Computed values

According to WC, Ru2YSi2 (I4/mmm, No. 139) has a density of states within about 0.4 eV of the Fermi level of 0.503 states/eV per atom.
According to PBE, wurtzite indium(III) nitride (10-10) (P6_3mc, No. 186) (6.2 Å film) has an ionization energy of 5.20 eV.
At the PBEsol+D3(BJ) level, AlIn2P2Sb (100) (Imm2, No. 44) (10.5 Å film) (remark: doubtful: it includes the strain energy of another functional's geometry) shows a surface energy of 0.87 J/m2.
At the PBE+D3(BJ) level, Janus SnSSe (P3m1) shows a volume of 24.0 Å³/atom.
At the PW91 level, a Sr-on-Ba substitution in BaTiO3 (barium titanium oxide) (Pm, No. 6) (1 in 6) shows a theoretical widest gap near the Fermi level of 2.099 eV and a theoretical gap between filled and empty levels of 2.099 eV. In the lab, BaTiO3 (P4mm) shows a band gap of 3.3 eV (n-type).
According to PET-OMat-S (machine-learned potential), Al3In5P2Sb6 (Pm, No. 6) has a shear modulus (Hill average) of 23.69 GPa, a Young's modulus (Hill average) of 60.41 GPa, a highest zone-centre vibration of the computed cell of 371.0 cm⁻¹, a Poisson's ratio (Hill average) of 0.275, a Vickers hardness (empirical estimate) of 3.577 GPa and a longitudinal speed of sound in a polycrystal of 3.983 km/s.
According to PBE, the (100) surface of HfO2 (hafnium dioxide) (P4_2/nmc, No. 137) (14.4 Å film) has an electron affinity of 2.00 eV. Experimentally, HfO2 (phase not stated) has an electron affinity of 2.5 eV.
At the PBE+D3(BJ) level, a freestanding sheet of Hg2PBr (R3m, No. 160) (3 layers) shows a cleavage energy of 0.34 J/m2.
According to WC, InScN2 (110) (P4/mmm, No. 123) (4.6 Å film) has a surface energy of 1.08 J/m2.
According to B3LYP, ZnMg3O4 (Cmmm, No. 65) (under -1% of biaxial strain in the (001) plane ({110} on the underlying cubic axes)) has a theoretical widest gap near the Fermi level of 5.780 eV and a theoretical gap between filled and empty levels of 5.780 eV.
According to PBEsol, Li3Cl2I (110) (I4/mmm, No. 139) (13.7 Å film) has an ionization energy of 6.17 eV.
According to PBEsol, a neutral Ga-site vacancy (site 3 of 3) in Al3Ga3P5As (P3m1, No. 156) (36-atom cell) has a mean outward shift of the defect site's first shell of neighbours of -0.246 Å and a largest shift of a host atom of 0.450 Å.
According to r²SCAN+D4, In2AgNa3 (Fd-3m, No. 227) (remark: doubtful: it includes the strain energy of another functional's geometry) has an energy of formation of -0.17 eV/atom.
At the PBE level, a neutral W-site vacancy (site 1 of 2) in Mo2W2TaN5 (P3m1, No. 156) (40-atom cell) shows a density of states within about 0.4 eV of the Fermi level of 0.401 states/eV per atom.
At the PW91 level, a neutral Sb-on-As antisite in Ga3AsSb2 (P3m1) (24-atom cell) (remark: doubtful) shows a density of states within about 0.4 eV of the Fermi level of 0.050 states/eV per atom.
At the HSE06 level, the (010) surface of sinoite (disilicon dinitride oxide) (11.1 Å film) shows a theoretical band gap of 4.54 eV.